Computed values

- Hf1 O2 [Pca2_1, orthorhombic], point defect V(Hf), overall spin moment 1 μB when the defect charge is -1, 0 μB when it is -2: HSE06 hybrid DFT generalised configuration coordinate offset ΔQ between the -1 and -2 charge states 2.98 amu^½ Å, largest shift in atomic position between the relaxed -1 and -2 charge states 0.24 Å
- β-Si3N4 [P6_3/m, hexagonal], point defect O(i), overall spin moment 1 μB when the defect charge is -1, 0 μB when it is -2: HSE06 hybrid DFT (remark: one charge is never the lowest (negative U)) generalised configuration coordinate offset ΔQ between the -1 and -2 charge states 6.79 amu^½ Å, largest shift in atomic position between the relaxed -1 and -2 charge states 0.86 Å
- wurtzite GaN [P63mc], interstitial W, net spin 2 μB at charge +2 and 1 μB at charge +1, in a metastable form at charge +2: HISS generalised configuration coordinate offset ΔQ between the +2 and +1 charge states 8.58 amu^½ Å, largest shift in atomic position between the relaxed +2 and +1 charge states 0.49 Å
- 4H-SiC, point defect Ta(Si), at the k site of Si, total magnetic moment 0 μ_B for q = +1 and 1 μ_B for q = 0: HISS generalised configuration coordinate offset ΔQ between the +1 and 0 charge states 1.50 amu^½ Å, largest shift in atomic position between the relaxed +1 and 0 charge states 0.10 Å
- low quartz (SiO2), nearest-neighbor H(i)–Hf(Si) pair, overall spin moment 0 μB when the defect charge is +1, 1 μB when it is 0: HISS (remark: one charge is never the lowest (negative U)) generalised configuration coordinate offset ΔQ between the +1 and 0 charge states 4.74 amu^½ Å, largest shift in atomic position between the relaxed +1 and 0 charge states 0.34 Å
- diamond cubic Si, nearest-neighbor V(Si)–V(Si) pair, overall spin moment 1 μB when the defect charge is -1, 0 μB when it is -2: HISS (remark: the spin is unsure; may be a broken-symmetry spin state) generalised configuration coordinate offset ΔQ between the -1 and -2 charge states 3.50 amu^½ Å, largest shift in atomic position between the relaxed -1 and -2 charge states 0.27 Å
- Ga1 In1 O4 Zn1 [P2/m, monoclinic], point defect Hg(Ga), ordered-cation model, N↑ − N↓ equivalent to 0 μB at q = +1 and 1 μB at q = 0: HSE06 hybrid DFT generalised configuration coordinate offset ΔQ between the +1 and 0 charge states 1.66 amu^½ Å, largest shift in atomic position between the relaxed +1 and 0 charge states 0.14 Å
- wurtzite AlN [P6_3mc, hexagonal], point defect Ru(Al), overall spin moment 1 μB when the defect charge is +2, 0 μB when it is +1: r2SCAN meta-GGA generalised configuration coordinate offset ΔQ between the +2 and +1 charge states 0.85 amu^½ Å, largest shift in atomic position between the relaxed +2 and +1 charge states 0.06 Å